Relaxed structures from a DFT study of a recoiling N atom in BN; hexagonal BN structure, bonded to 3 B, 192-atom cell at 0 K, at r2SCAN+rVV10's lattice, 60° from pointing at a bonded neighbour, on a line that passes 1.0 Å from the N atom 4.2 Å ahead

They can include metastable forms, forms that only their symmetry keeps from distorting, and reference structures, such as a clean host or a free molecule. Many lattices were held, and may come from another functional. Learned potentials proposed many of the starting structures, and made any amorphous part.

A supercell after a recoil (96 B and 96 N atoms), relaxed in r2SCAN:
192
Lattice="0 0 12.9958 7.4954 8.6549 6.4979 -7.4954 8.6549 6.4979" pbc="T T T"
B 0.005 1.353 1.72
B 0.013 2.822 4.933
N -1.218 3.521 4.937
N 1.244 3.521 4.941
B -1.229 4.995 4.944
B 1.254 4.995 4.948
N 0.012 5.712 4.944
B -3.735 5.005 4.961
B 3.76 5.005 4.967
N -2.477 5.711 4.953
N 2.501 5.711 4.96
B 0.007 1.358 8.143
N 0.007 2.808 8.147
B -1.242 3.521 8.167
B 1.257 3.521 8.168
N -3.74 4.961 8.185
N -1.243 4.966 8.175
N 1.257 4.966 8.176
N 3.753 4.96 8.19
B -2.492 5.685 8.185
B 0.007 5.687 8.181
B 2.506 5.685 8.188
N -4.99 7.124 8.208
N -2.493 7.128 8.192
N 0.006 7.13 8.184
N 2.505 7.128 8.192
N 5.002 7.124 8.207
B -6.24 7.843 8.21
B -3.742 7.849 8.2
B 3.753 7.848 8.198
B 6.251 7.843 8.208
B -1.243 7.853 8.188
B 1.255 7.853 8.188
N -6.241 9.287 8.225
N -3.742 9.291 8.204
N -1.243 9.293 8.189
N 1.255 9.293 8.188
N 3.754 9.29 8.202
N 6.252 9.287 8.222
B -4.991 10.01 8.21
B -2.491 10.018 8.194
B 0.006 10.023 8.187
B 2.503 10.017 8.193
B 5.002 10.009 8.208
B -3.738 5.013 11.431
B -1.236 5.006 11.446
B 1.266 5.006 11.444
B 3.769 5.014 11.428
N -2.487 5.732 11.437
N 0.015 5.728 11.444
N 2.518 5.732 11.434
B -4.985 7.183 11.404
B -2.485 7.171 11.438
B 0.014 7.169 11.443
B 2.515 7.171 11.432
B 5.018 7.183 11.399
N -6.253 7.929 11.363
N -3.742 7.899 11.424
N -1.238 7.892 11.443
N 1.267 7.892 11.439
N 3.773 7.898 11.417
N 6.285 7.929 11.359
B -6.233 9.336 11.41
B -3.741 9.33 11.436
B -1.238 9.332 11.446
B 1.267 9.332 11.443
B 3.77 9.33 11.428
B 6.264 9.337 11.406
N -5.02 10.06 11.426
N -2.497 10.053 11.446
N 0.014 10.052 11.45
N 2.525 10.053 11.44
N 5.049 10.059 11.42
B -4.978 11.499 11.441
B 5.004 11.498 11.436
N 3.768 12.212 11.447
N 0.013 1.399 11.491
B 0.013 2.841 11.463
N -1.237 3.565 11.456
N 1.265 3.565 11.453
B -2.485 11.495 11.457
B 0.012 11.495 11.465
B 2.51 11.495 11.452
N -3.742 12.213 11.453
N -1.239 12.214 11.477
N 1.264 12.213 11.474
B -1.236 13.66 11.501
B 1.261 13.659 11.498
N -2.49 14.378 11.494
N 0.013 14.377 11.547
N 2.515 14.378 11.489
N -6.248 9.293 14.628
N 6.263 9.293 14.631
N 0.006 2.795 14.728
B -1.244 3.518 14.71
B 1.256 3.518 14.713
N -3.733 4.956 14.693
N -1.24 4.958 14.705
N 1.254 4.958 14.707
N 3.747 4.957 14.694
B -2.492 5.681 14.694
B 0.006 5.682 14.699
B 2.506 5.682 14.694
N -4.989 7.114 14.663
N -2.493 7.122 14.686
N 0.007 7.123 14.692
N 2.508 7.122 14.685
N 5.005 7.115 14.668
B -6.302 7.807 14.656
B -3.759 7.836 14.675
B -1.246 7.843 14.689
B 1.261 7.843 14.688
B 3.774 7.837 14.676
B 6.318 7.807 14.659
N -3.745 9.286 14.669
N -1.244 9.286 14.688
N 1.258 9.287 14.686
N 3.76 9.286 14.667
B -5.006 9.997 14.659
B -2.499 10.003 14.684
B 0.007 10.005 14.69
B 2.514 10.003 14.681
B 5.021 9.998 14.657
N -2.494 11.45 14.685
N 0.007 11.45 14.69
N 2.508 11.45 14.681
N -4.993 11.451 14.662
N 5.008 11.452 14.658
B -3.744 12.169 14.682
B -1.244 12.169 14.692
B 1.258 12.169 14.689
B 3.758 12.17 14.677
N -1.243 13.614 14.699
N 1.256 13.614 14.697
B -2.493 14.335 14.696
B 0.006 14.334 14.702
B 2.506 14.335 14.694
N 0.006 15.778 14.713
N 0.016 14.392 17.837
B 0.012 7.167 17.942
N -1.234 7.885 17.943
N 1.259 7.885 17.947
B -1.236 9.334 17.939
B 1.261 9.333 17.942
N -2.483 10.056 17.944
N 0.013 10.056 17.932
N 2.509 10.055 17.949
B -2.481 11.5 17.932
B 0.015 11.501 17.919
B 2.51 11.499 17.934
N -3.729 12.225 17.934
N -1.233 12.225 17.91
N 1.263 12.225 17.909
N 3.758 12.225 17.937
B -1.231 13.667 17.889
B 1.264 13.666 17.887
N -2.474 14.399 17.902
N 2.506 14.399 17.902
B 0.016 15.821 17.876
B -4.984 7.169 17.997
B -2.482 7.163 17.952
B 2.507 7.164 17.958
B 5.01 7.169 18.001
N -6.23 7.89 18.046
N -3.73 7.885 17.973
N 3.755 7.885 17.979
N 6.256 7.89 18.048
B -6.232 9.331 17.998
B -3.732 9.332 17.962
B 3.757 9.331 17.968
B 6.257 9.331 18.002
N -4.98 10.055 17.973
N 5.006 10.055 17.98
B -4.98 11.498 17.95
B 5.007 11.498 17.956
N 0.007 15.768 20.364
N -4.993 11.45 21.214
N 5.005 11.449 21.21
N -2.493 11.457 21.192
N 0.006 11.459 21.181
N 2.505 11.456 21.191
B -3.741 12.175 21.198
B -1.241 12.196 21.184
B 1.253 12.195 21.183
B 3.753 12.174 21.195
N -1.251 13.622 21.179
N 1.265 13.621 21.177
B -2.493 14.336 21.18
B 2.508 14.335 21.178
B 0.007 14.411 21.171
N 0.009 15.79 21.952
B 0.013 15.823 24.529
